DFT results

Fe7Al [I4/mmm], zinc dopant on an aluminum site (Zn_Al), 1 in 4; PBEsol; electronic density of states near the Fermi level (within about 0.4 eV) 0.991 states/eV per atom; degree of spin polarisation around EF 11.02 %; net spin magnetisation per cell 56.97 μB; maximum atom-resolved spin moment 2.268 μB